WMo2 (P-1), +3% biaxial strain in the (010) plane, other dimensions held; PET-MAD-S 1.6 (machine-learned potential); energy relative to the unstrained cell: 41.55 meV/atom; mean in-plane stress, positive in tension: 13.62 GPa
CrMgBr$_6$ (R$\bar{3}$, no. 148); HSE06 (remark: without LO-TO splitting); highest zone-center phonon: 244 cm⁻¹
BiRh$_2$Zr$_2$Sb (P$\bar{4}$m2, no. 115); PBEsol; highest zone-centre vibration of the computed cell: 218.8 cm⁻¹; energy of mixing from ZrRhSb and ZrRhBi in the F-43m structure: 2.078 meV/atom
ordered Ga$_{0.6}$Al$_{0.4}$As$_{0.2}$Sb$_{0.8}$ (R3m, no. 160); PBEsol; theoretical band gap: 0.0 eV
ZnMn$_3$C (Pm$\bar{3}$m, no. 221), (110) in-plane biaxial strain of +2.4%, no out-of-plane cell relaxation; HSE06 (remark: without LO-TO splitting); highest zone-center phonon: 597 cm⁻¹
Al$_2$IrRu$_2$Mo (I4mm, no. 107); r²SCAN; volume: 14 Å³ per atom
GaSb (P42/mnm); MS2 (remark: doubtful: it includes the strain energy of another functional's geometry); energy relative to the zinc blende structure: 81.65 meV/atom
Pb3Mg2S3Se2 (R3m); OFR2; electron effective mass: 0.30 electron masses
TlYSSe (P$\bar{6}$m2, no. 187), [0001] axis strained uniaxially by -1.2%; PBEsol (remark: without LO-TO splitting); highest zone-center phonon: 278 cm⁻¹
TiBaS$_3$ (P4mm, no. 99); WC; formation energy: -1.9 eV per atom
SnNb$_5$ (Cmmm, no. 65); PBEsol; volume: 18 Å³ per atom
Ga$_4$Cu$_2$Fe (I4/mmm, no. 139); PET-OMat-S (machine-learned potential) (remark: without LO-TO splitting); highest zone-center phonon: 274 cm⁻¹
Mo2P3 (P-6m2); rev-vdW-DF2; volume: 16 Å³ per atom
Rb$_3$BAs$_2$ (C2/c, no. 15), under an applied pressure of 4.5 GPa; GW (G0W0@PBEsol); theoretical band gap: 2.9 eV
ordered Sn$_{1.25}$Si$_{0.75}$Pb (P3m1, no. 156); SCAN+rVV10; formation energy: 0.2 eV per atom
ordered ZrCu$_2$Si$_{0.5}$Ge$_{1.5}$ (Amm2, no. 38); r2SCAN+SOC; formation energy: -0.4 eV per atom